Simulation summary

In3GaP4 [Amm2], +2.25% biaxial strain in the (001) plane by PET-OMat-S (machine-learned potential) -> wavenumber of the lowest-lying optical phonon at the Brillouin zone centre (negative if imaginary) 53.87 cm⁻¹
NiSn₂F₆ [P-3], FM state by r2SCAN (remark: doubtful: it includes the strain energy of another functional's geometry) -> E_form -2.25 eV per atom
HgPt₂Sc [P4/mmm] by r2SCAN -> D_calc 15.16 g/cc, avg. NN distance r_NN 2.886 Å, unit cell dimension a 4.187 Å, unit-cell edge length c 3.972 Å, mean distance between the mercury site and the 12 closest atoms 2.911 Å
AlIn₃YN₅ [R3m] by SevenNet-0 (machine-learned potential) -> wavenumber of the lowest-lying optical phonon at the Brillouin zone centre (negative if imaginary) 45.29 cm⁻¹
BiAuO₂ [P6₃/mmc] by optPBE-vdW -> E_form -0.86 eV per atom
CoNi [Pmma], at 10 GPa by PBEsol -> longest Co–X distance (X = first-shell neighbor) 2.437 Å, ΔV/V_0 -3.820 %
SnMgP₂O₈ [C2/m], +1% (010) biaxial strain by r2SCAN -> electron effective mass m* 0.57 mₑ
HfO3 [Cmcm], +0.5% biaxial strain in the (010) plane by MS0 -> median energy of optical excitations 9.993 eV